Computed values

PET-OMat-S (machine-learned potential) gives Mn2Cu3Ni3 intermetallic (space group #99) (remark: without LO-TO splitting) a maximum zone-center phonon frequency (no LO-TO splitting) of 274 1/cm. r2SCAN+D3(BJ)-ATM gives ordered W0.5Mo0.5Se2 (space group #59) (remark: without LO-TO splitting) a maximum zone-center phonon frequency (no LO-TO splitting) of 343 1/cm. MACE-MPA-0 (machine-learned potential) gives B2NAs (space group P-4m2) (remark: doubtful: it relaxed to a cell whose proportions differ from the given one's by over 8%; without LO-TO splitting) a maximum zone-center phonon frequency (no LO-TO splitting) of 773 1/cm. MACE-MPA-0 (machine-learned potential) predicts that Ba2AsTaO6 (space group #225) (remark: without LO-TO splitting) has a maximum zone-center phonon frequency (no LO-TO splitting) of 719 1/cm.